First-principles data

formula; space group; case; functional; result
MgEr2; I4/mmm, no. 139; -; HSE06; "density of states within about 0.2 eV of the Fermi level 0.847 states/eV per atom; spin polarisation near the Fermi level -21.17 %; largest spin moment on one atom 2.808 μB"
CaAuAs; P-6m2; (11-20) surface, 19.5 Å film; HSE06; density of states within about 0.2 eV of the Fermi level 0.168 states/eV per atom